Computed values

hydroxylated monoclinic HfO2(-111), with 2.3 terminal OH and 2.3 bridging OH per nm², C atom (bonded to 2 O and C) of intact adsorbed tBuCOOH, coverage 0.76 per nm² by r²SCAN ΔSCF on r²SCAN+rVV10 geometries (remark: not checked against measurements; at best metastable, as a reacted form is lower) => initial-state part of the C 1s shift (relative to C bonded to 2 O and C in gaseous tBuCOOH) 0.87 eV
silanol-terminated alpha-quartz SiO$_{2}$ (0001) surface, 9.7 OH nm⁻², all geminal, etch step (*O)SiF3 + HF(g) + H2O(g) → *OH + H2O(g) + SiF4(g) (HF breaking the last Si-O back bond, with H2O as the proton's relay; once the site has reacted with 1 HF), A = 1.44 nm² per surface cell by RPBE//r²SCAN+rVV10 (remark: r2SCAN+rVV10 missed its lab check on barriers; a higher saddle may lie on the way) => E$_{TS}$ − E$_{intermediate}$ 1.52 eV, apparent activation barrier relative to the separated reactants 0.55 eV, reverse barrier from an intermediate 0.88 eV, max_(i<j) (E$_{j}$ − E$_{i}$) along the reaction path, including desorption 1.89 eV
3C-carborundum in F-43m, Si vacancy (V$_{\mathrm{Si}}$), spin-polarized, total moment 2 μB at charge state 0 and 3 μB at charge state -1, not the lowest-energy structure but a metastable one at charge state 0 by r²SCAN (remark: may be a broken-symmetry spin state) => mass-weighted lattice relaxation ΔQ between the 0 and -1 charge states 0.60 amu^½ Å, maximum ionic displacement between the 0 and -1 charge states 0.05 angstrom
NaLuPd$_{6}$O$_{8}$ in Pm-3, geometry optimized at the r²SCAN level by r²SCAN + spin-orbit coupling (remark: it has a gap, or nearly one, in some functional, so may be no metal) => Sharvin conductance per unit area through the (001) plane 0.0692 ×10¹⁵ S/m², Sharvin conductance per unit area through the (110) plane 0.0716 ×10¹⁵ S/m², Sharvin conductance per unit area through the (111) plane 0.0717 ×10¹⁵ S/m²
low-density amorphous InGaZnO$_{4}$ (4.75 g/cm³), In atom (with a share of the trapped electrons; neighbours O at 2.16, 2.19 and 2.23 Å; nearest metal Zn at 2.62 Å; 1.71 Å from the defect) at an O vacancy holding one H (charge -1; as H on metal; the missing O was bonded to 1 In, 1 Ga and 1 Zn; nearest metals In at 1.7 Å, Zn at 1.8 Å, Ga at 2.3 Å, In at 3.7 Å and In at 4.2 Å) by r²SCAN (remark: a learned potential made the glass; metals trap two of the electrons, and in HSE06 such forms are almost never as stable as charge +1) => s-electron gain inside the atomic sphere vs. the same atom with no defect 0.20
gas-phase dissociative electron attachment e⁻ + ZnMe(OAc) → ZnMe + OAc⁻ by r²SCAN-D4//ωB97X-D3(BJ) (remark: not checked against measurements) => thermochemical threshold E$_{th}$(0 K) 1.33 eV
ZrSi2 in Cmcm, (111) surface, outer planes as cut: Si/Si2/Si/Zr at depths of 0.0/0.8/1.6/1.7 Å, axes: 3.7 × 14.8 × 3.7 Å by RPBE//rev-vdW-DF2 (remark: not checked against measurements) => work function 4.7 eV [observed: ZrSi2 (Cmcm): work function = 3.95 eV]
amorphous mixed oxide of indium, gallium and zinc in the atomic proportions 2:1:1, O atom (neighbours In at 2.02 Å (which has 5 O), In at 2.14 Å (6 O), In at 2.14 Å (6 O)), non-defective cell, melt-quench realization 2, spectrum broadened by 1 eV, photon energies calibrated using the experimental ZnO peak by LAK with a full core hole on r²SCAN geometries (remark: such values missed their lab check; a learned potential made the glass) => leading-edge position of the O K-edge XAS at σ$_{abs}$ = 0.25 Mb 530.92 eV, normalized first moment of the O K-edge XAS spectrum over 528–548 eV 538.10 eV, energy of the 1st of 4 peaks in the oxygen K-edge X-ray absorption spectrum 533.2 eV, E$_{peak}$ (O K-edge XAS, 2nd of 4 peaks) 535.1 eV, oxygen K-edge NEXAFS peak position (3rd peak out of 4) 537.6 eV, location of the 4th of 4 maxima in the O K-edge absorption cross-section 543.6 eV
gas-phase dissociation TaEtCl3⁻ → TaEtCl2⁻ + Cl by ωB97M-V//ωB97X-D3(BJ) (remark: not checked against measurements; a ground state's spin is unsure) => dissociation energy (T = 0 K) 5.01 eV
conversion of H$_{2}$O + Zr(OH)$_{3}$(OSi(OH)$_{3}$) to Si(OH)$_{4}$ + Zr(OH)$_{4}$ in water, un-ionized molecules at 1 M in pure water, without explicit solvation by r²SCAN-D4/SMD//B3LYP-D4 (remark: checked against only a few measurements) => Gibbs free energy of reaction at 25 °C 11.0 kJ/mol
Ni$_{3}$Si (trinickel silicide) in Pm-3m, off-center O on the Si site by RPBE (remark: not checked against measurements) => formation energy relative to the most stable O site in the extreme Ni-rich limit, where a native defect has zero formation energy 0.00 eV, formation energy relative to the most stable O site in the extreme Si-rich limit, where a native defect has zero formation energy 1.85 eV, defect formation energy relative to the lowest-energy O site, with chemical potentials halfway between their extremes 0.77 eV
sapphire (aluminum(III) oxide), interstitial O (O$_{\mathrm{i}}$), charge +1, spin 1/2, about C1 symmetry, nucleus: O with 1 O at 1.33 Å and 1 Al at 1.76 Å, part of the defect and with the most spin by r²SCAN on HSE06 geometries (remark: in a test radical the isotropic part was over 25% off the all-electron value) => isotropic hyperfine parameter a for ¹⁷O -65.9 MHz, ¹⁷O anisotropic hfi parameter (A∥ − a)/2 -95.0 MHz
wet-etch reaction in which aqueous HF$_{2}$⁻ cleaves the Si-N bond of SiH$_{2}$(NH$_{2}$)-NHSiH$_{3}$ (a molecular model of polysilazane or H-rich nitride), 3 additional explicit H₂O, etchant at 1 mol L⁻¹, associative reaction path by ωB97M-V/SMD//B3LYP-D4 (remark: this method missed its lab check) => ΔE(IM3, adduct) relative to separated reactants -80.3 kJ/mol, relative electronic energy of the product complex (separated reactants set to zero) -122.0 kJ/mol
the gas-phase dissociative electron attachment e⁻ + SiH(NEt2) → SiH + NEt2⁻ by ωB97M-V//ωB97X-D3(BJ) (remark: not checked against measurements) => thermochemical threshold E$_{th}$(0 K) 3.39 eV
*CH$_{3}$C(C)CHC(C)CH$_{3}$ + *O → *CH$_{3}$C(C)CHC(C)CH$_{2}$ + *OH on Ru(0001) by optB88-vdW//rev-vdW-DF2 (remark: the same calculation in rev-vdW-DF2 missed its lab check; the barrier may be too low, as DFT didn't follow the whole path) => E$_{a}$ relative to separately adsorbed reactants 1.62 eV
a 6-atom Pd cluster on bare β-Mo2N(001), lowest flat-lying form by GGA-PBEsol => closest Pd···Pd contact within the cluster 2.64 angstrom, shortest adsorbate–N(surface) distance 2.18 angstrom, Q$_{Bader}$ of the cluster -2.03 e, Σm_Hirshfeld over the cluster atoms (spin only) 0.0 μB, binding energy of the cluster to the surface, relative to the free cluster in the same frozen geometry (positive if bound) 17.84 eV
the gas-phase dissociative electron attachment e⁻ + nPrOH → CH3CH2CHOH + H⁻, parent molecule: 1-propanol by ωB97M-V//ωB97X-D3(BJ) (remark: not checked against measurements) => thermochemical threshold E$_{th}$(0 K) 3.23 eV
C diffusion into the Al/Co-terminated CoAl(110) surface, 1.5 C atoms/nm², from the lowest-energy site within 2.15 Å below the surface to the lowest-energy site at a depth of 2.15–4.3 Å by BEEF-vdW + harmonic transition-state theory on rescaled rev-vdW-DF2 geometries and vibrations (remark: not checked against measurements) => lg(k/s⁻¹) at 200 °C -10.4, lg(k/s⁻¹) at 300 °C -6.3, lg(k/s⁻¹) at 400 °C -3.4
Mn–Cu pair (neutral atoms, isolated), lowest state identified, spin-unrestricted SCF by scalar-relativistic r²SCAN => total spin squared ⟨S²⟩ at an interatomic distance of 0.6 Å 2.03, total spin squared ⟨S²⟩ at an interatomic distance of 0.7 Å 2.02, total spin squared ⟨S²⟩ at an interatomic distance of 0.8 Å 2.02, total spin squared ⟨S²⟩ at an interatomic distance of 0.9 Å 2.02, total spin squared ⟨S²⟩ at an interatomic distance of 1 Å 2.05, total spin squared ⟨S²⟩ at an interatomic distance of 1.1 Å 2.06
aqueous-phase [VO$_{2}$(C$_{3}$H$_{4}$O$_{4}$)(H$_{2}$O)$_{3}$]+, octahedral, singlet, ligand bound by 1 carboxyl O, protonated at carboxyl O ×2; ligand, in any protonation state: malonate by ωB97M-V/SMD//B3LYP-D4 with 12 explicit outer waters => sum of IAO charges on the outer-shell water molecules 0.46 e
amorphous In-Zn oxide (In:Zn = 1:3), O atom (bonded to 1 In and 3 Zn; 3.23 Å from the defect) at an O vacancy (charge 0; the missing O was bonded to 1 In and 3 Zn; nearest metals Zn at 1.7 Å, In at 1.9 Å, Zn at 2.1 Å, Zn at 2.4 Å and Zn at 3.2 Å) by r²SCAN (remark: such values missed their lab check; a learned potential made the glass; it may ionize in a larger cell; the sign means little, as η is near 1) => ¹⁷O quadrupolar coupling constant C_Q 1.63 MHz, EFG asymmetry parameter η 0.95
wurtzite AlN with Mg on 25% of the cation sites and Ta on 12.5% of the cation sites, (0001) film at -1% biaxial strain, one quasi-random Al30Mg12Ta6N48 cell by DFT-LDA (remark: not checked against measurements) => static k value perpendicular to the c-axis at fixed strain 9.18, static relative permittivity ε$_{r}$ along c at constant strain 11.52
initially bare Mo(100), after adsorbing 15.2 F per nm², 0.79 nm² cell by r²SCAN+rVV10 (remark: from a provisional projection; r2SCAN+rVV10's magnetism here may be an artefact) => ⟨ICOHP⟩ of intact Mo–Mo back bonds, before modification, surface Mo sites taking up 3 added F -2.18 eV, average back-bond ICOHP to Mo after surface modification (unbroken bonds, surface Mo with 3 added F) -1.65 eV
gaseous ZnMe(StBu)⁻, doublet, anion of: (tert-butanethiolato)(methyl)zinc by ωB97X-D3(BJ) => distance from central Zn to ligand C 2.037 angstrom, interatomic distance d(Zn-S) 2.311 angstrom, C–Zn–S interatomic angle 127 deg